r2SCAN predicts that TbScGe (space group I4/mmm, no. 139) has a volume of 23 Å^3/atom.

r2SCAN+rVV10 predicts that SrIrP (space group P2₁3, no. 198) has a volume of 21 Å^3/atom.

r2SCAN+U gives CdMn₂O₄ (space group Fddd, no. 70) a volume of 12 Å^3/atom.

r2SCAN gives Sr₃Lu₄O₉ (space group R32, no. 155) a volume of 15 Å^3/atom.

r2SCAN+rVV10 predicts that Ba3Rh (space group P-31m) has a volume of 48 Å^3/atom.

r2SCAN predicts that LaPt₂B₂C (space group I4/mmm, no. 139) has a volume of 14 Å^3/atom.

r2SCAN+rVV10 gives Mg3ZnTe4 (space group P-43m) a volume of 32 Å^3/atom.

r2SCAN gives ScTi₂N₃ (space group C2/m, no. 12) a volume of 10 Å^3/atom.